Calculated properties

β-Ga2O3 (space group C2/m), Rh on Ga's site, charge +2, spin 1, on the Ga site with 6 O at a mean 2.00 Å, about Cs symmetry, nucleus: Rh with 6 O at 1.91 to 2.01 Å, part of the defect and with the most spin by DD-PBE0 on HSE06 geometries (remark: transition-metal guests' couplings missed their lab check; the orbital term is left out, and may be large) → A_iso(¹⁰³Rh) 37.7 MHz, anisotropic ¹⁰³Rh hyperfine constant b (A∥ = a + 2b) -10.2 MHz
bixbyite In2O3 (space group Ia-3), Rh on In's site, charge +1, spin 1/2, on the In site with 6 O at a mean 2.18 Å, about Ci symmetry, nucleus: Rh with 6 O at 1.99 to 2.05 Å, part of the defect and with the most spin by r2SCAN on HSE06 geometries (remark: transition-metal guests' couplings missed their lab check; the orbital term is left out, and may be large) → A_iso(¹⁰³Rh) 41.0 MHz, anisotropic ¹⁰³Rh hyperfine constant b (A∥ = a + 2b) 21.4 MHz
monoclinic HfO₂ (space group P2₁/c), Rh substituting for Hf (Rh_Hf), charge +2, spin 3/2, about C1 symmetry, nucleus: Rh with 6 O at 1.85 to 2.13 Å, part of the defect and with the most spin by DD-PBE0 on HSE06 geometries (remark: transition-metal guests' couplings missed their lab check; a lower, rearranged state exists; the orbital term is left out, and may be large) → A_iso(¹⁰³Rh) 26.2 MHz, anisotropic ¹⁰³Rh hyperfine constant b (A∥ = a + 2b) -6.84 MHz